Simulation summary

Q: What does HISS give for a Si dangling bond (backed by three Si, a centre of the Pb family) near the interface of Si<sub>2</sub>N<sub>2</sub>O on (001) silicon (0.8 Å into the Si from interface 1, total charge +1, reaction: among the atoms of Si-H + H in a bond of the channel, a step that breaks Si-H and forms Si-Si and H-H) (remark: one path at one site in one model; the H2 is bound to the site; the same calculation in HSE06 missed its lab check)?
A: The initial-state energy E<sub>IS</sub> referenced to an isolated neutral DB, H<sub>2</sub>(g) and a hole at the silicon valence band edge is -0.72 eV and the final-state energy relative to the isolated neutral dangling bond, gas-phase H<sub>2</sub> and a hole at the Si VBM is -0.03 eV.

Q: What does HISS give for a dangling bond of Si3≡Si• type near the Si(001)/SiO<sub>2</sub> interface (0.7 Å into the Si from interface 2, total charge +1, reaction: Si-H + H on an anion → bare Si + H2) (remark: one path at one site in one model; an end point may not be fully relaxed; the reactants have a lower arrangement; the same calculation in HSE06 missed its lab check)?
A: The initial-state energy E<sub>IS</sub> referenced to an isolated neutral DB, H<sub>2</sub>(g) and a hole at the silicon valence band edge is -0.17 eV.

Task: estimate the HSE06 result for a Si dangling bond (backed by three Si) near the interface of HfO2 on Si(001) (0.7 Å into the Si from interface 2, the lower (001) face of Si against HfO2, total charge +1, reaction: Si-H + H on an anion → bare Si + H2) (remark: one path at one site in one model; may include a change elsewhere in the stack; this method missed its lab check).
Answer: initial-state energy E<sub>IS</sub> referenced to an isolated neutral DB, H<sub>2</sub>(g) and a hole at the silicon valence band edge -1.76 eV, E(TS) w.r.t. isolated neutral DB + gas-phase H<sub>2</sub> + hole at E<sub>VBM</sub>(Si) 0.17 eV and final-state energy relative to the isolated neutral dangling bond, gas-phase H<sub>2</sub> and a hole at the Si VBM 0.06 eV

Task: estimate the HSE06 result for a three-coordinated Si dangling-bond site (all three neighbours Si) near the interface of HfO<sub>2</sub>/SiO<sub>2</sub> on a Si(001) substrate (0.4 Å into the Si from interface 1, the upper (001) face of Si against SiO2, total charge +1, reaction: Si-H + H on an anion → bare Si + H2) (remark: one path at one site in one model; the reactants have a lower arrangement; this method missed its lab check).
Answer: initial-state energy E<sub>IS</sub> referenced to an isolated neutral DB, H<sub>2</sub>(g) and a hole at the silicon valence band edge -0.41 eV

Task: estimate the HISS result for a Si dangling bond (backed by three Si, a model of the Pb1 centre) near the interface of Si<sub>4</sub>O<sub>5</sub>N<sub>2</sub> on (001) silicon (1.0 Å into the Si from interface 2, total charge +1, reaction: Si-H + H on an anion → bare Si + H2) (remark: one path at one site in one model; the H2 is bound to the site; the same calculation in HSE06 missed its lab check).
Answer: initial-state energy E<sub>IS</sub> referenced to an isolated neutral DB, H<sub>2</sub>(g) and a hole at the silicon valence band edge -0.70 eV, E(TS) w.r.t. isolated neutral DB + gas-phase H<sub>2</sub> + hole at E<sub>VBM</sub>(Si) -0.08 eV and final-state energy relative to the isolated neutral dangling bond, gas-phase H<sub>2</sub> and a hole at the Si VBM -0.21 eV

Q: What does HISS give for threefold-coordinated Si atom bonded to two Si and one O, close to the Al<sub>2</sub>O<sub>3</sub>/Si(001) interface (0.6 Å into the Si from interface 1, the upper (001) face of Si against Al2O3, total charge +1, reaction: Si-H + H on an anion → bare Si + H2) (remark: one path at one site in one model; the same calculation in HSE06 missed its lab check)?
A: The initial-state energy E<sub>IS</sub> referenced to an isolated neutral DB, H<sub>2</sub>(g) and a hole at the silicon valence band edge is -1.90 eV and the E(TS) w.r.t. isolated neutral DB + gas-phase H<sub>2</sub> + hole at E<sub>VBM</sub>(Si) is -0.53 eV.